{"compound": "alpha-gallium mononitride", "system": "defect pair of a S dopant on a N site and an O dopant on a N site", "method": "HSE06", "remark": "shallow levels aren't counted", "maximum stable defect charge q [e]": 2, "minimum stable charge [e]": 0}
{"compound": "HfO2", "space_group": "Pca21", "system": "Hf vacancy", "method": "HSE06", "remark": "v_Hf(0) can rearrange into a lower defect; the host may rearrange around v_Hf(0); v_Hf can rearrange into a lower defect; shallow levels aren't counted", "maximum stable defect charge q [e]": 0}
{"compound": "baddeleyite (zirconium(IV) oxide)", "system": "defect pair of interstitial O and a Ti dopant on a Zr site", "method": "HSE06", "remark": "shallow levels aren't counted", "maximum stable defect charge q [e]": 2}
{"compound": "sapphire (aluminum(III) oxide)", "system": "Sn dopant on an Al site", "method": "HSE06", "remark": "shallow levels aren't counted", "maximum stable defect charge q [e]": 1, "minimum stable charge [e]": -1}